## a-InGaZnO (In:Ga:Zn = 2:1:1) with one O atom replaced by N, charge +1, as N bonded to an O, with O bonded to In at 2.14 Å, In at 2.14 Å, and N bonded to Ga at 1.87 Å, Zn at 1.95 Å, In at 2.17 Å
DFT (r2SCAN) results
remark: a learned potential made the glass
bond length d(O-N): 1.547 Å
highest harmonic wavenumber of the defect with the host atoms frozen: 817 cm-1
Bader partial charge on that oxygen: -0.89 e
Bader partial charge on that nitrogen: -0.94 e

## the reaction SiClI3* → SiI3* + Cl* on Ni/Si-terminated NiSi(111)
harmonic transition-state theory on RPBE//rev-vdW-DF2 results
remark: the path may rise further; a lower path, on which other bonds change too, may exist; only an estimate, as no saddle converged
log10 of the reverse rate coefficient in s⁻¹ per surface site at 300 °C, for unit coverages of the reacting species: -6.0
log10 of the reactive uptake coefficient per gas-surface collision at T = 300 °C: -13.3

## reaction Ru(cymene)(chd)* + O* → Ru(cyclo[CH2CHCHCHCHCH])(cymene)* + OH* on Ru(10-15), chd: 1,3-cyclohexadiene, cymene: p-cymene
RPBE//rev-vdW-DF2 results
remark: the barrier may be far too high, as the path may not begin at the reactant's lowest pose
activation barrier with respect to the separately adsorbed reactants: 1.50 eV

## OH-terminated 4H-SiC(0001) (one OH per surface Si atom), F atom (in HF, which has no bond to the surface; bonded to H; accepting an H bond from O, donating an H bond to O) of reacted F2 (split into F (on Si) and HF (with H from the slab, with no bond to the surface)), θ = 1.02 nm⁻²
HSE06 ΔSCF on r²SCAN+rVV10 geometries results
remark: not checked against measurements; an idealized termination; other products may be lower
ΔE_B(F 1s) relative to F-bound F in F2 gas: -6.18 eV

## the gas-phase ion-pair formation e⁻ + Me2S → CH3SCH2⁺ + H⁻ + e⁻, parent molecule: dimethyl sulfide
B2GP-PLYP-D3(BJ)//ωB97X-D3(BJ) results
remark: not checked against measurements
E_th (thermochemical, 0 K): 10.33 eV

## WCl5 on clean Mo(110), molecularly adsorbed at 0.89 per nm²
rev-vdW-DF2 results
remark: at best metastable, as a reacted form is lower in r2SCAN+rVV10
minimum W-Mo distance between adsorbate W and surface Mo: 2.58 Å

## hydroxylated monoclinic ZrO2(-111) with a bridging OH coverage of 4.5 per nm², in which 0.8 OH per nm² have been replaced by Cl, 1.33 nm² supercell
r²SCAN+rVV10 results
number of broken back bonds per cell: 0.0

## non-crystalline HfO2 with 6.7 surface OH groups per square nanometer, reaction O-H* + Ru(EtCp)(dmpd) → O-Ru(dmpd)* + EtCpH (Ru(EtCp)(dmpd) = (2,4-dimethylpentadienyl)(ethylcyclopentadienyl)ruthenium), 1.19 nm² supercell, gas pressure 10 Pa
transition-state theory on HSE06-D3(BJ)//r²SCAN+rVV10 results
remark: r2SCAN+rVV10 missed its lab check on sticking probabilities; crowded by its periodic images; one patch of a glass that a learned potential made; with estimated vibrations
common logarithm of the net per-site reaction rate in s⁻¹ at 150 °C, competition from other reactions ignored: -15.6
common logarithm of the net per-site reaction rate in s⁻¹ at 250 °C, competition from other reactions ignored: -10.4
common logarithm of the net per-site reaction rate in s⁻¹ at 350 °C, competition from other reactions ignored: -8.5
common logarithm of the net per-site reaction rate in s⁻¹ at 450 °C, competition from other reactions ignored: -7.6

## hexagonal Si3N4 (space group #176), brittle cleavage on a (10-10) plane containing an interstitial hydrogen layer, structure type: β-Si3N4, 4.53 H/nm² = 1 per in-plane primitive cell, net cell charge: 0, interlayer distance at cut: 1.24 Å, termination: Si on both sides
PBEsol on rescaled r²SCAN geometries results
remark: not checked against measurements; may be of another magnetic state; may depend on the slab's thickness
segregation energy per H atom from the bulk to the relaxed fracture surface (negative for an embrittler): -4.04 eV
relaxed (W_sep − W_sep,pure)/W_sep,pure: -63.3 %
Griffith work of fracture after relaxation (both fracture surfaces together): 1.687 J/m2

## dried amorphous SiO2, with strained, exposed Si and 1.4 free OH per nm², C atom (bonded to 3 H and Al; one of 2 alike) of intact adsorbed AlMe2Cl, coverage 0.69 per nm²
r²SCAN ΔSCF on r²SCAN+rVV10 geometries results
remark: its lab check passed, but had no case like this; one small patch, and a learned potential made the glass; the surface is metastable, as it has a lower form; at best metastable, as a reacted form is lower
C 1s XPS binding energy referred to the vacuum level of the surface before adsorption and calibrated to a single measured peak: 289.41 eV

## polar orthorhombic (Pca21) HfO2 with Zr on 25% of the cation sites, with the dopants filling adjacent cation planes in turn, normal to the polar phase's a axis, stress-free, Hf24Zr8O64 cell, uniform polarization reversal with the polar and spacer layers swapping roles
r²SCAN+rVV10 results
remark: not checked against measurements; another path to the same state is lower
activation barrier for ferroelectric switching: 95.6 meV per formula unit

## the aqueous cleavage of the Si-N bond of Si(NH2)F2-NH2 (a cluster model of silicon nitride) by HF2⁻, 3 further explicit waters, etchant at 1 mol/L, associative path
PBE0-D3(BJ)/SMD//B3LYP-D4 results
remark: this method missed its lab check
complexation free energy at 25 °C (reactant complex minus separated reactants): 27.0 kJ mol⁻¹
ΔG‡(TS1) vs. separated reactants (Si–F formation, 25 °C): 39.1 kJ mol⁻¹
relative free energy ΔG of the adduct IM1 at 25 °C (separated reactants taken as zero): -1.7 kJ mol⁻¹
free energy at 25 °C of the second activated complex (2 hydrogen transfers) relative to the sum of the individual reactant free energies: 0.9 kJ mol⁻¹
free energy of intermediate 2 (an adduct) with respect to the isolated reactants at 25 °C: -33.0 kJ mol⁻¹
Gibbs energy ΔG of transition state 3 (silicon–fluorine bond formation) at 25 °C with respect to the reactants at infinite separation: 3.7 kJ mol⁻¹

## InGaZnO4 in the amorphous phase, O atom (of a hydroxyl; neighbours In at 2.09 Å (which has 5 O), Zn at 2.09 Å (4 O), In at 2.27 Å (6 O); H at 1.001 Å; 1.0 Å from the defect) at interstitial H (charge +1; as a hydroxyl; nearest metals In at 2.4 Å, In at 2.7 Å, Zn at 2.8 Å, Ga at 2.8 Å and In at 2.9 Å)
HSE06 on r²SCAN geometries results
remark: such values missed their lab check; a learned potential made the glass
¹⁷O quadrupole coupling C_Q (eQV_zz/h): -4.06 MHz
EFG tensor asymmetry: 0.81

## cubic InP (space group #216), pulled along [111] under a steady isostatic pressure of 8 GPa, otherwise free to deform, stress and strain zeroed after pressurization
DFT (PBEsol) results
remark: not checked against measurements
ideal strength in tension (first peak of the true stress vs. strain curve): 21.6 GPa
engineering tensile strain at peak stress: 25 %

## amorphous Al2O3 with 7.2 OH per nm², carrying the product of O-H* + WCl5 → O-WCl4* + HCl, H2 adsorbed, 1.11 nm² cell
rev-vdW-DF2//r²SCAN+rVV10 results
remark: not checked against measurements; one patch of a glass that a learned potential made; the precursor's own reaction is doubtful; the slab has a lower form
molecular ΔE_ads (negative for binding): 0.05 eV

## [Cu(C6H4O2)(OH)(H2O)]⁻ anion in water, square planar, doublet, ligand bound by 2 phenolic O; ligand, in any protonation state: catecholate
B3LYP-D4/C-PCM with no outer waters results
largest harmonic wavenumber: 3827 cm-1

## electron ionization of gaseous AsH2(NCO) with neutral loss of AsH2 to leave NCO⁺ and 2 free electrons
CCSD(T)//ωB97X-D3(BJ) results
remark: not checked against measurements
E_th (thermochemical, 0 K): 14.85 eV

## aqueous [WO2(C2H4NO2)(OH)(H2O)], distorted octahedral, singlet, ligand bound by 1 amine N and 1 carboxyl O; ligand, in any protonation state: glycinate
B3LYP-D4/C-PCM with no outer waters results
d(W–O_carboxyl): 2.037 Å
distance from the W center to the coordinated amine nitrogen: 2.345 Å
shortest bond length from W to oxo: 1.728 Å
longest bond length from W to oxo: 1.743 Å
W–O(hydroxo) bond length: 1.911 Å
W–OH2 bond length: 2.368 Å

## Sr + Pb system (two neutral atoms in free space), ΔE = E_pair − ΣE_atom, lowest electronic state identified
scalar-relativistic Hartree-Fock results
remark: not checked against measurements
interatomic potential at 0.35 Å: 10576.9 eV
interatomic potential at 0.4 Å: 7303.4 eV
interatomic potential at 0.45 Å: 5127.8 eV
interatomic potential at 0.5 Å: 3664.7 eV
interatomic potential at 0.6 Å: 2015.6 eV
interatomic potential at 0.7 Å: 1193.4 eV

## Zn-substituted polar orthorhombic ZrO2 with Zn on 3.12% of cation sites and 1.56% of the O sites vacant to compensate it, unstressed, one Zr31ZnO63 SQS, uniform polarization inversion, polar → tetragonal → reversed polar
DFT (PBEsol) results
remark: not checked against measurements
activation barrier for ferroelectric switching: 28.5 meV per formula unit
energy of the switched state referenced to the as-built state, dopants staying on the same sites: 7.2 meV per formula unit
half of the polarisation reversal 2P_s along the c-axis: 49.8 μC cm⁻²

## adsorbed Al(CH3)Cl2 on Al/Co-terminated CoAl(110)
detailed balance with unit sticking on RPBE//rev-vdW-DF2 results
remark: the same calculation in rev-vdW-DF2 missed its lab check on binding energies; some starts fell apart, so it may be short-lived
log10 k_des (s⁻¹) at 200 °C: 9.4
log10 k_des (s⁻¹) at 300 °C: 10.7
log10 k_des (s⁻¹) at 400 °C: 11.5

## hexagonal GaN, Ga vacancy complexed with a Fe substitutional on Ga, charge -3, spin 5/2, about C1 symmetry, nucleus: Ga with 4 N at 1.92 to 1.96 Å, 3.2 Å from the atom with the most spin, the lower in isotropic coupling's size of 2 such
DD-PBE0 on HSE06 geometries results
⁶⁹Ga quadrupolar coupling constant C_Q: -8.31 MHz
Voronoi atomic spin population ρ: 0.009 electrons

## gas-phase reaction Rh(EtCp)(C2H4)2 + H2 → RhH(C2H4)2 + EtCpH
ωB97M-V//PBE0-D3(BJ) results
remark: not checked against measurements; oxidative addition wasn't searched
enthalpy of activation at 298 K (one step, relative to separated reactants): 175.9 kJ mol⁻¹
ΔG‡ (298 K, 1 bar), one step, relative to separated reactants: 208 kJ mol⁻¹
ΔG‡ (500 K, 1 bar), one step, relative to separated reactants: 232 kJ mol⁻¹
ΔG‡ (700 K, 1 bar), one step, relative to separated reactants: 257 kJ mol⁻¹

## cyclo[CH(SiCl2)CHCHCHCH](ads) → cyclo[CH(SiCl)CHCHCHCH](ads) + Cl(ads) over Si-terminated TaSi2 (10-12)
harmonic transition-state theory on optB88-vdW//rev-vdW-DF2 results
remark: the same calculation in rev-vdW-DF2 missed its lab check on barriers
log10 k_fwd (s⁻¹) at 200 °C: 9.5
log10 k_fwd (s⁻¹) at 300 °C: 10.2
log10 k_fwd (s⁻¹) at 400 °C: 10.6
log10 of the reverse rate coefficient in s⁻¹ per surface site at 300 °C, for unit coverages of the reacting species: 8.8